Calculated properties

monoclinic MgSn2F6 [No. 14]
functional: r2SCAN meta-GGA
crystal density: 3.72 g/cm³
energy above the lowest-energy combination of other phases: 24 meV atom⁻¹